Computed values

At the r2SCAN level, MgMn2GeO6 (space group R3) (remark: not the ground state) shows an electron effective mass m* of 1.47 m0.